compound & system & theory & remark & nuclear quadrupole coupling constant C_Q of ²H [MHz] & EFG tensor asymmetry \\
\hline
a-InGaZnO$_{4}$ (low density, 5.53 g/cc) & H atom (neighbours Ga at 1.58 Å (which has 3 O), In at 2.35 Å (4 O); nearest O at 2.51 and 2.53 Å) at an O vacancy holding one H (charge +1; as H on metal; the missing O was bonded to 1 In, 2 Ga and 1 Zn; nearest metals Ga at 1.7 Å, In at 2.5 Å, Ga at 2.6 Å, Zn at 2.7 Å and Ga at 3.4 Å) & HSE06 on r2SCAN geometries & such values missed their lab check, which had only other elements; a learned potential made the glass & 0.065 & 0.29 \\